DFT results

formula, symmetry, method, remark, incompressibility [GPa]
CrYF6, "Fm-3m, cubic", PET-OMat-S (machine-learned potential), -, 85
In2AgLiSeS3, "P1, triclinic", MACE-MPA-0+D3(BJ) (machine-learned potential), -, 46
ordered Pb2ZnSe2.5Te0.5, "P-3m1, trigonal", PBEsol, -, 58
Mn2N, "Pnnm, orthorhombic", PET-OMat-S (machine-learned potential), -, 126
ordered Cd0.6Hg0.4S0.2Te0.8, "R3m, rhombohedral", PET-OMAD-S (machine-learned potential), -, 42
CdSbO2F, "P21/m, monoclinic", HSE06+D3(BJ), doubtful: the cell is unstable against strain in DFT, 61
CaKI3, "R-3, rhombohedral", PBEsol, -, 13
ZrPdAg, P4/nmm, MACE-MPA-0 (machine-learned potential), -, 107
MgZrIrIn, F-43m, LDA, -, 152
HfTaWMo, Pmmm, PBEsol, -, 214
Mn3Co4Pb, I4/mmm, PET-OMat-S (machine-learned potential), -, 168
Al2ZnW, "I4/mmm, tetragonal", HSE06, -, 163
ZnNb4SiC2, "P-6m2, hexagonal", PBEsol, -, 190
CuAg2GeTe4, "I-42m, tetragonal", PET-OMat-S (machine-learned potential), -, 44
AlZnRbBr6, "P312, trigonal", HSE06, -, 16
RhNi2Zn3, P4/mmm, MACE-MPA-0 (machine-learned potential), -, 145
ordered Rb0.5Cs0.5NaSe0.5S0.5, "Imm2, orthorhombic", HSE06, -, 21
ordered MgSi0.5Ge0.5As2, "I-4, tetragonal", LDA, -, 63
PtIrMoW, "Pmmm, orthorhombic", SevenNet-l3i5 (machine-learned potential), -, 308
RhLi2Sb, "F-43m, cubic", HSEsol, -, 100
NbLu2LiO6, "R3, rhombohedral", PBEsol, -, 72
GaCu2BTe2Se2, "C2, monoclinic", PET-MAD-S 1.6 (machine-learned potential), -, 64
Zn2CuHf3, "P4/mmm, tetragonal", HSE06, -, 121
Al2ZnPtSr, "I4mm, tetragonal", HSEsol, -, 74
VBaAsO6, "P312, trigonal", PBEsol, -, 107
ordered Ga2.5Al0.5As2N, "P3m1, trigonal", PET-OMAD-S (machine-learned potential), -, 83
Ga2InAsSb2, "I-4m2, tetragonal", PET-MAD-S 1.6 (machine-learned potential), -, 50
Ir4LuLaB4N2, "Cmmm, orthorhombic", HISS, -, 266
MgCdZnSe3, Cm, PET-OMAD-S (machine-learned potential), -, 52
ZrTi3Pd2, Amm2, HSE06, -, 145
MgCdZnTe3, P63mc, PET-OMAD-S (machine-learned potential), -, 40
LiSc2In, Cmcm, PET-OMAD-S (machine-learned potential), -, 54